orthorhombic lithium metatantalate (No. 62), F-on-O substitution, Wyckoff 4c, x = 0.39, y = 0.25, z = 0.69 / r2SCAN with HSE06 band edges (remark: further charges may be stable) / transition level ε(+/0) measured from the VBM: 4.02 eV / transition level ε(+/0) measured down from the CBM: 0.22 eV
rhombohedral Al7Ag2LaCa2 (10-11) (No. 166), top layer a half-occupied layer of La, then Al / r2SCAN meta-GGA / WF: 2.96 eV